Calculated properties

Compound & Symmetry & System & Functional & Remark & Result \\
\hline
hexagonal YGaO3 & P63cm & - & Boltzmann equation in r2SCAN & - & share of the lattice thermal conductivity that is tunnelling between modes at 300 K by the Boltzmann equation in r2SCAN 6.85 %; ratio of the best direction's lattice thermal conductivity to the worst's at 300 K by the Boltzmann equation in r2SCAN 1.55; lattice thermal conductivity in its worst direction at 300 K by the Boltzmann equation in r2SCAN 9.58 W/(m K); mean width of the phonons, as a share of their frequency, in r2SCAN at 300 K 2.8 %; mean lattice thermal conductivity at 300 K by the Boltzmann equation in r2SCAN 11.35 W/(m K) \\
CdZnSe$_2$ & P-4m2 & - & r2SCAN with independent particles and HSE06's gap & - & spread of the onset of absorption between polarisations 0.12 eV; electronic permittivity by independent particles 6.16 \\
Na$_5$Tm$_4$Si$_4$O$_{16}$F & I-4 & - & BSE on r2SCAN & - & linear dichroism of the O K edge 0.77 Mb; depth of the O K edge's first peak under the conduction band by the Bethe-Salpeter equation -0.8 eV \\
CsHg$_2$Br$_4$ & P-1 & - & r2SCAN+rVV10 & - & magnetic moment 0.00 μB per atom \\
La2Sn2O7 & P21/c & - & r2SCAN & - & magnetic moment 0.00 μB per atom \\
SrBiVO5 & P-1 & (01-1) surface & r2SCAN & - & surface energy 0.56 J/m² \\
SmBi$_3$S$_6$ & P2$_1$/m & (10-1) surface plane & r2SCAN+rVV10 & - & surface energy 0.43 J/m² \\
K$_2$CaP$_2$O$_6$ & C2/m & - & r2SCAN & - & formation energy -2.66 eV per atom \\
NiAs-type IrSn & - & (21-30) surface plane & r2SCAN & - & surface energy 1.56 J/m² \\
Ag$_2$In$_2$SeS$_3$ & C2 & - & DD-r2SCANH with spin-orbit coupling & - & excess of the least direct gap over the band gap by DD-r2SCANH 0.00 eV \\
KRuF$_6$ & R-3m & - & HSE06 & with a line 70% as strong at 269 cm⁻¹ & frequency of the strongest Raman line in HSE06 675 cm⁻¹ \\
CaMg$_4$Cd$_2$ & P4$_2$/mnm & - & isotropic Eliashberg theory in r2SCAN & - & superconducting temperature by isotropic Eliashberg theory 0.3 K \\